{"formula": "Fe9O14", "sg": "P-1", "case": "double counting: following, bands: pbesol, kelvin: 600", "xc": "PBEsol+DMFT at 600 K, paramagnetic", "PM-phase electronic gap within DMFT [eV]": 1.1, "largest screened local moment along one axis from paramagnetic DMFT [Bohr magnetons]": 4.70, "largest equal-time local moment along one axis in DMFT [Bohr magnetons]": 4.73}
{"formula": "monoclinic zirconium iridium silicide (Zr4IrSi4)", "sg": "No. 12", "case": "(112) surface", "xc": "r²SCAN", "WF [eV]": 4.23}
{"formula": "monoclinic AgMnSbO4F2", "sg": "No. 14", "xc": "r2SCAN+U+rVV10", "calculated minimum direct band gap [eV]": 1.45}
{"formula": "trigonal intermetallic Co2Ni", "sg": "No. 164", "xc": "r2SCAN+rVV10", "average volume per atom [Å3/atom]": 10.5}